Calculated properties

r²SCAN predicts that the (210) surface of MgBeS2 in Pna21 has a surface energy γ of 0.56 J/m2.

r²SCAN gives the (120) surface of InAl3O6 in Pna21 a surface energy γ of 1.69 J/m2.

r²SCAN gives orthorhombic Zn$_{23}$CuO$_{24}$(011) surface in Cmmm a surface energy γ of 0.94 J/m2.

r²SCAN predicts that orthorhombic PtCu$_{2}$I$_{3}$(141) surface in Imm2 (remark: perhaps lowered by a distortion) has a surface energy γ of 0.07 J/m2.